Simulation summary

| Compound | Case | Functional | Remark | Reflected Xe kinetic energy [eV] | Energy ratio E_1/E_0 of the scattered Xe projectile [%] | Xe reflection angle (from the surface normal) [degrees] | Total scattering angle of reflected Xe with respect to the incident beam direction [degrees] |
|---|---|---|---|---|---|---|---|
| adsorbate-free Pt(111) | one impact of a neutral 4 eV Xe atom, 45° off normal, 0 K slab, initial line of flight 0.44 and 1.89 Å from two outermost-layer Pt atoms | r2SCAN molecular dynamics | not checked against measurements; one trajectory, not a mean | 2.48 | 61.9 | 52 | 83 |